BaCu2O2 [I4_1/amd] / PBEsol, harmonic / ω_max (PBEsol phonons): 633 cm⁻¹ / PBEsol minimum phonon frequency ω_min (negative if imaginary, otherwise set to 0): 0 cm⁻¹ / lowest optical phonon frequency at Γ (PBEsol, negative if imaginary): 46 cm⁻¹ / average Ba vibrational frequency (PBEsol): 92 cm⁻¹ / Ba RMS thermal displacement per Cartesian direction at 298 K from PBEsol: 0.108 angstrom
LiSbS2 [C2/c] / r²SCAN+rVV10 / electron effective mass m*: 0.24 m_0
CsLaCdTe3 [Cmcm] / r2SCAN / net spin moment: 0.00 μ_B/atom
Zn(OH)F [Cc] / r2SCAN / formation enthalpy: -1.69 eV/atom
K2SnAs2O6 [R-3m] / HSE06 / ε_inf: 3.21 / lowest optical phonon frequency at Γ: 62 cm⁻¹ / highest zone-centre phonon wavenumber with the longitudinal-optical (LO) correction: 783 cm⁻¹
Ge2SiH [R-3m] / r²SCAN+rVV10 / DOS effective mass of electrons m_de: 0.39 m_0 / electron effective mass in the lightest direction: 0.10 m_0 / electron effective mass in the heaviest direction: 11.97 m_0 / vertical energy gap from the conduction band edge to the next band up: 0.38 eV / density of states effective mass of holes m_dh: 1.83 m_0 / m_h* along the lightest direction: 0.33 m_0
K2TeS2 [Cmc2_1] / r2SCAN / ρ_calc: 3.02 g/cm^3 / formation energy with respect to competing phases: -12 meV per atom / cohesive energy: 2.95 eV/atom
Zr3Rh4 [R-3] / r²SCAN, from the Fermi surface / mean intraband plasma frequency: 2.50 eV
ordered W0.5Mo0.5Se2 [Pmm2] / r²SCAN+D4 / net spin moment: 0.00 μ_B/atom
LiZnIn [P-6m2] / r2SCAN / net spin moment: 0.00 μ_B/atom
BaAg2Tl [Pmma] / r2SCAN / formation enthalpy: -0.28 eV/atom
BCN [Imm2] / r²SCAN+rVV10 with independent particles and HSE06's gap, where absorption reaches 1 per μm / photon energy at which the absorption coefficient reaches 1 μm⁻¹: 1.22 eV
RbSbB2O6 [Pmn2_1] / r²SCAN with independent particles and HSE06's gap / electronic contribution to the relative permittivity at the independent-particle level: 2.69 / reciprocal dispersive power: 57.2 / spread of the absorption onset energy E_onset between polarisations: 0.45 eV / absorption coefficient at 589 nm: 0.00 per μm
orthorhombic perovskite CsSrCl3 / r²SCAN+rVV10 / static k value: 7.0
RbHfS2 [P6_3/mmc] / r²SCAN+rVV10 / optical transmission window width above the lowest-energy plasmon: 0.53 eV / energy width of the hyperbolic regime: 1.23 eV / chroma C*: 14 / L* colour parameter: 46 / a* value: -6 / CIE b*: -12
Pt3Bi2Te2 [R-3m], element: Pt / r2SCAN / average Pt 4f7/2 screening shift: 0.65 eV
Pd3PtAl3Si [R3] / r2SCAN / ρ_calc: 9.07 g/cm^3 / formation energy with respect to competing phases: 17 meV per atom / cohesive energy: 5.05 eV/atom / DOS at the Fermi level: 0.22 per eV per atom
CuTaCl6 [R-3] / r²SCAN, of the electrons alone, at long wavelengths / n: 2.531 / linear birefringence: 0.118
KNaTe [Pnma] / the Wannier-Mott model (on r²SCAN's masses and permittivity) / Wannier-Mott exciton radius: 11.9 angstrom / E_b (Wannier-Mott): 0.149 eV
PbSb2Se2S2 [R-3m] / r²SCAN+rVV10 / electron effective mass m*: 0.18 m_0
CuCdSb [F-43m] / phonons alone in r²SCAN, at 300 K / electronic mean free path ℓ at T = 300 K calculated with r²SCAN: 11.9 nm
Sc2Se2S [Immm] / r²SCAN+rVV10 / volume: 22.8 Å^3/atom
Cu3Ga3Se4Br4 [I222] / r²SCAN+D4 / minimum splitting between the top two valence bands near the VBM: 0.01 eV / m_h* along the lightest direction: 1.17 m_0 / m_h* along the heaviest direction: 11.58 m_0 / energy separation between the highest and second-highest valence bands at the VBM k-point: 0.09 eV / ratio of largest to smallest in-plane hole effective mass: 1.0 / lightest in-plane hole effective mass: 1.17 m_0
CaNiBN [P4/nmm] / PBEsol / resistivity of a square wire of width 8 nm at 300 K: 56.0 μΩ-cm